Calculated properties

| Formula | Symmetry | System | Method | Result |
|---|---|---|---|---|
| 1T-NbTe₂ | - | - | HSE06+D3(BJ) | electronic DOS in a window of about ±0.2 eV centered on the Fermi energy 0.494 states/eV per atom; mean carrier speed at the Fermi energy 5.873 10⁵ m/s |
| Au₂Ge₂BiSb | No. 6 | - | DFT (PBEsol) | electronic DOS in a window of about ±0.2 eV centered on the Fermi energy 0.439 states/eV per atom |
| Ta2Ru3C2N3 | P3m1 | - | optB88-vdW | electronic DOS in a window of about ±0.2 eV centered on the Fermi energy 0.525 states/eV per atom |
| Sc2TeSe | P-6m2 | +4.5% uniaxial strain along [0001] | HSEsol | electronic DOS in a window of about ±0.2 eV centered on the Fermi energy 0.598 states/eV per atom; mean carrier speed at the Fermi energy 3.554 10⁵ m/s |
| Cd2SnSiAs4 | I-42m | +2.4% uniaxial strain along [100] | DFT (PBEsol) | electronic DOS in a window of about ±0.2 eV centered on the Fermi energy 0.106 states/eV per atom; strain energy Es 2.027 meV atom⁻¹; uniaxial normal stress (compression negative) 1.081 GPa |
| Mo₅Nb₂Ta | No. 139 | (001) in-plane biaxial strain of -1.5% | MS0 | electronic DOS in a window of about ±0.2 eV centered on the Fermi energy 0.522 states/eV per atom; strain energy Es 11.29 meV atom⁻¹; direction-averaged in-plane stress σip (positive for tension) -7.322 GPa |
| Ti4NbCo5 | P4/mmm | - | r2SCAN meta-GGA | electronic DOS in a window of about ±0.2 eV centered on the Fermi energy 0.713 states/eV per atom; near-EF spin polarization 37.85 %; maximum local spin moment 1.274 μ_B |
| ZnSrBa₂ | No. 123 | - | HSE06 hybrid DFT | electronic DOS in a window of about ±0.2 eV centered on the Fermi energy 1.217 states/eV per atom; mean carrier speed at the Fermi energy 2.147 10⁵ m/s |
| Pb₃Sn₃Si₂ | No. 156 | (0001) in-plane biaxial strain of +0.5% | HSE06 hybrid DFT | electronic DOS in a window of about ±0.2 eV centered on the Fermi energy 0.145 states/eV per atom; strain energy Es 0.483 meV atom⁻¹; direction-averaged in-plane stress σip (positive for tension) 0.478 GPa |
| YLaAl2Si2 | P-3m1 | - | DFT (PBEsol) | electronic DOS in a window of about ±0.2 eV centered on the Fermi energy 0.252 states/eV per atom; arithmetic mean of the Voigt and Reuss shear moduli 60.43 GPa; E_Hill 146.7 GPa; stiffness matrix element C11 187.7 GPa; stiffness matrix element C12 65.50 GPa; stiffness matrix element C13 49.73 GPa |
| Ni₂Ti | No. 227 | - | DFT (PBEsol) | electronic DOS in a window of about ±0.2 eV centered on the Fermi energy 1.325 states/eV per atom; arithmetic mean of the Voigt and Reuss shear moduli 99.37 GPa; E_Hill 256.6 GPa; stiffness matrix element C11 312.9 GPa; stiffness matrix element C12 151.0 GPa; stiffness matrix element C44 114.0 GPa |
| AuAsTe₄ | No. 12 | -1.5% strain applied along the [100] axis | r2SCAN meta-GGA | electronic DOS in a window of about ±0.2 eV centered on the Fermi energy 0.464 states/eV per atom; strain energy Es 0.730 meV atom⁻¹; uniaxial normal stress (compression negative) -0.619 GPa |